Simulation summary

Sc3Bi2Br2 (space group R-3m) by r2SCAN+D4 → magnetization M 0.00 Bohr magnetons per atom
Cd3In3As2PSe3 (space group P3m1) by the study of doping limits (r2SCAN, against HSE06's band edges) → EF − EV at the p-type doping limit 0.29 eV, n-type doping limit below the conduction band minimum -0.69 eV
HgAs2 (space group P-3m1) by r2SCAN+rVV10 → ρ 7.22 g/cm³, E_hull (compound itself excluded from the hull) 38 meV per atom, atomisation energy per atom 2.25 eV/atom
LaNiNH2 (space group P4/mmm) by DFT (r2SCAN) → formation enthalpy -0.70 eV/atom
MnP-type zirconium monotelluride by r2SCAN+rVV10 → ρ 7.42 g/cm³, E_hull (compound itself excluded from the hull) 32 meV per atom, atomisation energy per atom 5.28 eV/atom, N(EF) 0.37 per eV per atom
La2GaN3 (space group C2/c), (010) slab by band alignment in G0W0 (on r2SCAN's bands) (remark: about 1.5 eV more on a face of like energy) → E_vac − E_VBM at the G0W0 level 3.04 eV, electron affinity χ at the G_0W_0 level 0.37 eV
ordered Ta1.5Nb0.5Si (space group Cmmm), (130) slab by DFT-PBEsol → surface energy 2.82 J m-2
La5Sc (space group Cmcm), (021) slab by DFT (LDA) → WF 3.21 eV
HfNi3 (space group I4/mmm) by DFT (r2SCAN) → K0 197 GPa
Tl2Ce2O7 (space group Fd-3m) by hybrid DFT (HSE06) → theoretical energy band gap 2.33 eV
Na2TaW5N8 (space group P3m1) by DFT (r2SCAN) → ρ 12.40 g/cm³, E_hull (compound itself excluded from the hull) 19 meV per atom, atomisation energy per atom 6.20 eV/atom, N(EF) 0.17 per eV per atom
Ti3Fe3AlSb3 (space group Imm2) by DFT (r2SCAN) → magnetization M 0.00 Bohr magnetons per atom
Mg2TiO4 (space group P4122) by DFT (r2SCAN) → average volume per atom 10.7 A^3/atom
ordered Mg0.2Hg0.8Se0.1S0.9 (space group P-4m2) by r2SCAN+rVV10 → average volume per atom 25.2 A^3/atom
Lu2GeO5 (space group Pnnm) by hybrid DFT (HSE06) → formation enthalpy -2.95 eV/atom
RhCu12Ga3 (space group Pmm2) by DFT (r2SCAN) → ρ 9.21 g/cm³, E_hull (compound itself excluded from the hull) 29 meV per atom, atomisation energy per atom 3.91 eV/atom, N(EF) 0.28 per eV per atom